Simulation summary

bare Cu(111), ordered monolayer of the thiol C12H23F3S (R-SH → RS* + ½ H2, R = 12,12,12-trifluorododecyl), 3.64 molecules per nm², 1 per cell
functional: rev-vdW-DF2
remark: this kind of calculation missed its lab check; without the metal adatoms that real thiolates bind; such changes were mostly too negative
change in work function on coating: 0.28 eV